| Compound | Space group | Functional | Remark | Energy of mixing from GeO2 and SiO2 in the P42/mnm structure [meV/atom] |
|---|---|---|---|---|
| SiGeO4 | I41md | GGA-PBE | doubtful: it includes the strain energy of another functional's geometry | 23.82 |
| Si3GeO8 | Immm, orthorhombic | RPBE | doubtful: it includes the strain energy of another functional's geometry | 26.88 |